Simulation summary

r2SCAN, harmonic run on CaPrCo4P4 in P4/mmm finished: highest r2SCAN phonon frequency = 399 cm-1, r2SCAN frequency of the softest cell-doubling mode (imaginary shown as negative) = 61 cm-1, high-to-low edge ratio of the lowest-lying vibrational band gap at the r2SCAN level (1 if no gap opens) = 1.21, harmonic ρc_v(298 K) from r2SCAN = 2.49 MJ/(m³·K)
r2SCAN, harmonic run on HfTaWB2 in Amm2 finished: highest r2SCAN phonon frequency = 654 cm-1, r2SCAN frequency of the softest cell-doubling mode (imaginary shown as negative) = 77 cm-1, ω_upper/ω_lower of the lowest phonon gap (r2SCAN, 1 for no gap) = 2.24